DFT results

a SnS-type PbSnSeTe monolayer with Sn and Se on top and Pb and Te on the bottom (diagonal-polar structure, own optimized cell) was studied in r²SCAN+rVV10 (remark: not checked against measurements), where its energy relative to the polar form equals 23.05 meV per 4-atom cell.

Within PBEsol, an SnS-type monolayer of PbSnS2 (Sn and S above, Pb and S below) (zigzag polar variant, lattice held at that of the polar form) (remark: not checked against measurements) is found to have an energy relative to the polar form of 1.44 meV per 4-atom cell.

Within r2SCAN, single layer Sn2STe of SnS type (upper: Sn and S, lower: Sn and Te) (with the ferroelectric distortion removed, ferroelectric-phase lattice kept) (remark: not checked against measurements; the gap closes away from the polar form, so it's sensitive to the k-mesh) is found to have an energy relative to the polar form of 352.15 meV per 4-atom cell.

an SnS-type monolayer of SnGeTe2 (Ge and Te above, Sn and Te below) (in a form that is relaxed from a start with the two planes slid opposite ways, and the metals close together between the chalcogens, on the polar form's lattice) was studied in LDA (remark: not checked against measurements), where its energy relative to the polar form equals 126.10 meV per 4-atom cell.

a single layer of SnS-type SnS (at +1% biaxial strain, in a form that is relaxed from a start with the two planes slid opposite ways, and the metals close together between the chalcogens, on the polar form's lattice) was studied in r2SCAN (remark: not checked against measurements), where its energy relative to the polar form equals 293.07 meV per 4-atom cell.

Within r²SCAN+rVV10, a two-dimensional GeSe monolayer with the SnS-type lattice (at -4% biaxial strain, in a form that is relaxed from a start with the two planes slid opposite ways, and the metals close together between the chalcogens, on the polar form's lattice) (remark: not checked against measurements; the gap closes away from the polar form, so it's sensitive to the k-mesh) is found to have an energy relative to the polar form of -124.65 meV per 4-atom cell.

an SnS-type monolayer of PbSnSSe (Sn and S above, Pb and Se below) (in a form that is relaxed from a start with the two planes slid opposite ways, and the metals close together between the chalcogens, on the polar form's lattice) was studied in r²SCAN+rVV10 (remark: not checked against measurements), where its energy relative to the polar form equals 413.96 meV per 4-atom cell.

Within r2SCAN, a two-dimensional SiTe monolayer with the SnS-type lattice (in a form that is relaxed from a start with the two planes slid opposite ways, and the metals close together between the chalcogens, on the polar form's lattice) (remark: not checked against measurements; the gap closes away from the polar form, so it's sensitive to the k-mesh; the gap closes, so it's sensitive to the k-mesh) is found to have an energy relative to the polar form of -601.11 meV per 4-atom cell.

Within r²SCAN+rVV10, a SnS-type SnGeSSe monolayer with Ge and Se on top and Sn and S on the bottom (diagonal-polar structure, own optimized cell) (remark: not checked against measurements) is found to have an energy relative to the polar form of 54.39 meV per 4-atom cell.

single layer Sn2SSe of SnS type (upper: Sn and S, lower: Sn and Se) (with no polar displacement, on its own relaxed lattice) was studied in r2SCAN (remark: not checked against measurements), where its energy relative to the polar form equals 86.88 meV per 4-atom cell.

Within r²SCAN+rVV10, single layer Pb2SSe of SnS type (upper: Pb and S, lower: Pb and Se) (second-lowest form kept from a search in a 2×2 cell, on the polar form's lattice, space group Cmm2) (remark: not checked against measurements; only roughly relaxed, and may have returned to the polar or another known form) is found to have an energy relative to the polar form of 3.00 meV per 4-atom cell, a magnitude of the electrostatic potential step across it of 0.09 V and a thickness between its outer atomic planes of 2.84 Å.

an SnS-type monolayer of Ge2STe (Ge and S above, Ge and Te below) (in a form with the polar displacement along the diagonal, on its own relaxed lattice) was studied in PBEsol (remark: not checked against measurements; the gap closes away from the polar form, so it's sensitive to the k-mesh), where its energy relative to the polar form equals 26.46 meV per 4-atom cell.

single layer Si2SSe of SnS type (upper: Si and S, lower: Si and Se) (zigzag polar variant, lattice held at that of the polar form) was studied in r2SCAN (remark: not checked against measurements; the gap closes away from the polar form, so it's sensitive to the k-mesh; the gap closes, so it's sensitive to the k-mesh), where its energy relative to the polar form equals 1176.22 meV per 4-atom cell.

a two-dimensional SnSe monolayer with the SnS-type lattice (at +2% strain along the armchair axis with the other axis held, in a form that is relaxed from a start with the two planes slid opposite ways, and the metals close together between the chalcogens, on the polar form's lattice) was studied in LDA (remark: not checked against measurements), where its energy relative to the polar form equals 303.35 meV per 4-atom cell.

an SnS-type monolayer of SnGeS2 (Ge and S above, Sn and S below) (in a form that is relaxed from a start with the two planes slid opposite ways, and the metals close together between the chalcogens, on the polar form's lattice) was studied in PBEsol (remark: not checked against measurements), where its energy relative to the polar form equals 212.06 meV per 4-atom cell.

an SnS-type monolayer of SiGeTe2 (Si and Te above, Ge and Te below) (in a form with no polar shift, on its own relaxed lattice) was studied in r2SCAN (remark: not checked against measurements; the gap closes away from the polar form, so it's sensitive to the k-mesh; the gap closes, so it's sensitive to the k-mesh), where its energy relative to the polar form equals 105.44 meV per 4-atom cell.

a SnS-type SnSiSSe monolayer with Si and S on top and Sn and Se on the bottom (zigzag polar variant, lattice held at that of the polar form) was studied in r2SCAN (remark: not checked against measurements; the gap closes away from the polar form, so it's sensitive to the k-mesh), where its energy relative to the polar form equals 1053.10 meV per 4-atom cell.

Within LDA, a SnS-type SiGeSeTe monolayer with Si and Te on top and Ge and Se on the bottom (zigzag polar variant, lattice held at that of the polar form) (remark: not checked against measurements; the gap closes, so it's sensitive to the k-mesh) is found to have an energy relative to the polar form of 18.13 meV per 4-atom cell.

a two-dimensional SnTe monolayer with the SnS-type lattice (at -1% biaxial strain, in a form that is relaxed from a start with the two planes slid opposite ways, and the metals close together between the chalcogens, on the polar form's lattice) was studied in LDA (remark: not checked against measurements; it has no polar well), where its energy relative to the polar form equals 238.84 meV per 4-atom cell.

an SnS-type monolayer of SnSiS2 (Si and S above, Sn and S below) (in a form with no polar shift, on its own relaxed lattice) was studied in r²SCAN+rVV10 (remark: not checked against measurements; the gap closes away from the polar form, so it's sensitive to the k-mesh), where its energy relative to the polar form equals 347.70 meV per 4-atom cell.